Calculated properties

[r²SCAN] KTl2F8 (space group C2/m): hole mass (at 2° from a) = 1.7 m_e, hole mass (at 2° from the normal to the ab plane) = 3.7 m_e, hole mass (along b) = 41 m_e
[r2SCAN+rVV10] KMgSbTe3 (space group P2_1/m, no. 11): hole mass (along b) = 0.26 m_e, hole mass (at 7° from the normal to the bc plane) = 1.5 m_e, hole mass (at 7° from c) = 7.0 m_e
[r2SCAN+rVV10] CsYCdCl6 (space group P312): band centre from the valence band top (filled shells, Cl 3p) = -1.05 eV
[r2SCAN+U+rVV10 shifted to the HSE06 gap] C7H11NNiO8 (space group P-1, no. 2): onset of direct absorption at 1 per μm = 4.47 eV, calculated onset above band gap = 0.67 eV, onset of direct absorption at 10 per μm = 4.87 eV, direct absorption at 589 nm = 0.00 per μm, efficiency of an ideal solar cell 0.5 μm thick by direct absorption = 0.0 %
[r²SCAN] CeVO4F (space group C2/m, no. 12): electron mass (along b) = 31 m_e, electron mass (at 20° from c) = 43 m_e
[r²SCAN] Mg2Nb2Ir3 (space group R-3m, no. 166): elastic constant (C11) = 285 GPa, elastic constant (C12) = 129 GPa, elastic constant (C13) = 94.3 GPa, elastic constant (C33) = 180 GPa, elastic constant (C44) = 64.4 GPa, elastic constant (C14) = 16.1 GPa
[r2SCAN+rVV10] C15H13BrCl2N2O3 (space group P-1, no. 2): electrons per atom (filled shells, C 2p) = 2.7, band centre from the valence band top (filled shells, C 2p) = -5.18 eV, electrons per atom (filled shells, H 1s) = 0.7, band centre from the valence band top (filled shells, H 1s) = -5.86 eV, electrons per atom (filled shells, O 2p) = 4.7, band centre from the valence band top (filled shells, O 2p) = -3.80 eV
[r2SCAN+rVV10] C12H14O16Zn3 (space group P-1): hole density of states mass = 13 m_e, effective density of valence states at 300 K = 1.2e+21 per cm³, distance to the next valence band = 0.26 eV
[r²SCAN] SrPd12 (space group I4/mmm, no. 139): formation energy = -0.1 eV per atom
[r²SCAN] YIr2Ga2 (space group I4/mmm, no. 139): nearest neighbours (Ir–Ga) = 2.53 Å, nearest neighbours (Y–Ir) = 3.12 Å
[r2SCAN+U] CuNiP2O7 (space group C2, no. 5): shear modulus = 58.2 GPa, Young's modulus = 152 GPa, Poisson ratio = 0.31, density = 4.20 g/cm³, hydrostatic bulk modulus = 123 GPa, universal anisotropy index = 1.1
[r²SCAN] Sc5Ni2Ag (space group I4/mcm, no. 140): magnetisation = 0.042 T, spin polarisation at Fermi level = 4 %
[r²SCAN] Pd5BiAs (space group P4/mmm, no. 123): width of hyperbolic range = 0.00 eV, mean interband ε2 from 800 to 2500 nm = 27
[r²SCAN] Sc2Mn4Cu3C3 (space group C2/c): mean Bader basin volume (Sc) = 10.2 Å³, mean Bader basin volume (Mn) = 10.2 Å³, mean Bader basin volume (Cu) = 15.9 Å³, mean Bader basin volume (C) = 10.6 Å³
[r²SCAN] SrIrP (space group P2_13, no. 198): states at the Fermi level = 0.21 per eV per atom
[r²SCAN] LaAc(BO3)2 (space group C2/c, no. 15): energy above hull = 31 meV/atom, cohesive energy = 7.01 eV/atom, density = 5.91 g/cm³, formation energy with spin-orbit coupling = -3.322 eV/atom
[r2SCAN+rVV10] La2SnAs (space group Cmcm, no. 63): states at the Fermi level = 0.50 per eV per atom
[r2SCAN+rVV10 shifted to the HSE06 gap] Cs2HBr (space group R3m, no. 160): refractive index at 589 nm (across c) = 1.69, refractive index at 589 nm (along c) = 1.71
[r²SCAN] Ta3Nb4Zn (space group P4/mmm, no. 123): electrons per atom (filled shells, Ta 5d) = 4.0, band centre from the Fermi level (filled shells, Ta 5d) = -1.67 eV, electrons per atom (filled shells, Nb 4d) = 4.4, band centre from the Fermi level (filled shells, Nb 4d) = -1.75 eV, electrons per atom (filled shells, Zn 3d) = 9.9, band centre from the Fermi level (filled shells, Zn 3d) = -7.17 eV
[r²SCAN] Ti2Co2Sn (space group R-3m, no. 166): colour CIELAB (L*) = 78, colour CIELAB (a*) = 1, colour CIELAB (b*) = -2, colour CIELAB (C*) = 2
[r2SCAN+U] CrV2O7 (space group Pa-3, no. 205): mean electron effective mass = 2.50 electron masses
[r²SCAN] K2Mg(NH2)4 (space group P21/c): electron mass (normal to the ab plane) = 0.45 m_e, electron mass (along b) = 0.46 m_e, electron mass (along a) = 0.52 m_e
[r²SCAN] Hf2NiSb (space group P2_1/m, no. 11): elastic constant (C46) = 19.1 GPa
[r2SCAN+U] CaTiW(PO4)3 (space group Cc, no. 9): other spins edge below the valence band top = 0.97 eV, other spins edge above the conduction band bottom = 0.80 eV
[r²SCAN] Nb6Mo3Ru (space group P21/m): mean Bader charge (Nb) = 0.52 e, mean Bader charge (Mo) = -0.61 e, mean Bader charge (Ru) = -1.33 e
[r²SCAN] Sr2Rh4SnBi3 (space group P-4m2, no. 115): shear modulus = 22.9 GPa, Young's modulus = 63.2 GPa, Poisson ratio = 0.38, density = 9.40 g/cm³, hydrostatic bulk modulus = 88.2 GPa, universal anisotropy index = 0.30
[r²SCAN] Sr2AuZnSn2 (space group P-6m2, no. 187): wavelength (dip in reflectance) = 400 nm, reflectance (dip in reflectance) = 29 %
[r2SCAN+U shifted to the HSE06 gap] Ni5(SeO3)4Cl2 (space group P-1): refractive index at 589 nm (at 23° from c) = 1.90, refractive index at 589 nm (at 35° from b) = 1.95, refractive index at 589 nm (at 49° from a) = 1.96
[r²SCAN] Ti5ZnGa3 (space group P63/mcm): bulk modulus = 124 GPa
[r2SCAN+U] BaVF4 (space group Cmcm, no. 63): net magnetic moment = 0.0 μB per atom
[r²SCAN] Ca4SiAs (space group P4/mmm, no. 123): permittivity at 633 nm (ε1) = 8.2, permittivity at 633 nm (ε2) = 4.3
[r2SCAN shifted to the HSE06 gap] Ca2SiO4 (dicalcium silicate) (space group P2_1/m, no. 11): refractive index at long wavelengths = 1.70, electronic permittivity = 2.88, refractive index at 589 nm = 1.71, birefringence at long wavelengths = 0.029, birefringence at 589 nm = 0.029, Abbe number = 58 [observed: Ca2SiO4 (β (larnite), P21/c): refractive index = 1.715 (at 589 nm); Ca2SiO4 (β, P21/c): size of the birefringence = 0.016]